Simulation summary

Formula & Symmetry & Case & Functional & Remark & Result \\
\hline
hexagonal ordered Zr$_{3}$Ge$_{0.5}$Si$_{0.5}$ & P$\bar{6}$m2 & - & mTASK & - & reflectance at 589 nm 52.52 %; refractive index at 589 nm 3.081; extinction coefficient at 589 nm 3.050; refractive index at 193 nm 2.145; extinction coefficient at 193 nm 2.376 \\
triclinic C$_{14}$H$_{12}$N$_{2}$O$_{4}$ & P$\bar{1}$ & - & HSE06+D3 & doubtful: the cell may not be fully relaxed & calculated band gap 4.2 eV \\
tetragonal Ca$_{4}$CuO$_{5}$ & I4/m & - & BEEF-vdW & - & net magnetic moment 0.1 μB/atom \\
TlScF6 & R-3 & - & SCAN & - & calculated smallest direct gap 4.731 eV \\
half-Heusler TiPdGe & - & - & SCAN & - & mean electron effective mass 1.19 m_e \\
tetragonal HfAuAg & I4mm & - & hybrid DFT (HSE06) & - & calculated band gap 0.0 eV \\
monoclinic ScTi$_{5}$N$_{6}$ & C2/m & P = 4 GPa & DFT-PBEsol & - & density of states within about 0.4 eV of the Fermi level 0.368 states/eV per atom \\
ZrTiGe2Se2 & P4mm & - & DFT (r2SCAN) & - & shear modulus (Hill average) 72.83 GPa; Young's modulus (Hill average) 178.8 GPa; elastic constant C11 210.9 GPa; elastic constant C12 65.07 GPa; elastic constant C13 69.19 GPa; elastic constant C33 163.1 GPa \\
triclinic PPbF$_{7}$ & P$\bar{1}$ & - & r2SCAN+rVV10+SOC & - & formation energy -2.8 eV/atom \\
cubic CaVO$_{3}$ & - & - & LDA (VWN) & - & density of states within about 0.2 eV of the Fermi level 0.312 states/eV per atom; spin polarisation near the Fermi level 6.27 %; largest spin moment on one atom 0.160 μB \\
rhombohedral Sc$_{8}$TiP$_{6}$ & R$\bar{3}$ & P = 1.5 GPa & DFT (r2SCAN) & - & lattice constant a 6.391 Å; lattice constant c 25.16 Å; density 3.321 g/cm³; mean distance to the nearest neighbour 2.544 Å; mean distance from the Ti site to its 6 nearest neighbours 2.553 Å \\
cubic Ca$_{6}$Al$_{2}$O & Fm$\bar{3}$m & - & DFT (r2SCAN) & - & volume 27 Å³/atom \\